Computed values

DFT-PBEsol gives the (110) facet of TiRuNiAl in P4mm, #99 (8.6 Å thick) a surface energy of 2.11 J/m².
DFT-PBEsol gives the (010) facet of Sb4S3Te3 in C2/m, #12 (6.1 Å thick) (remark: doubtful: it includes the strain energy of another functional's geometry) a surface energy of 0.58 J/m².
DFT-PBE predicts that the (001) facet of rock-salt niobium(IV) carbide in Fm-3m, #225 (13.3 Å thick) (remark: doubtful: it includes the strain energy of another functional's geometry) has a surface energy of 1.23 J/m². Experimentally, NbC (Fm-3m) has a mean surface energy of 2.35 J/m².
DFT-PBEsol gives the (111) surface of W3Ag in Pm-3m (6.9 Å film) a surface energy of 2.78 J/m².
PET-MAD-S 1.6 (machine-learned potential) predicts that the (11-20) facet of zinc silicon nitride in P3m1, #156 (6.1 Å thick) has a surface energy of 1.23 J/m².
MACE-MPA-0 (machine-learned potential) predicts that the (001) facet of hafnium dioxide in Pbca, #61 (10.1 Å thick) has a surface energy of 1.48 J/m².
PET-OMat-S (machine-learned potential) gives the (100) surface of NbWSi4 in Cmmm (6.8 Å film) a surface energy of 1.94 J/m².
DFT-PBE gives the (10-10) surface of TaCu in R-3m (6.4 Å film) (remark: doubtful: it includes the strain energy of another functional's geometry) a surface energy of 1.67 J/m².